First-principles data

crystal & symmetry & theory & formation energy from the elements [eV atom⁻¹] \\
\hline
Ni2CoGa & I4/mmm & r²SCAN & -0.2 \\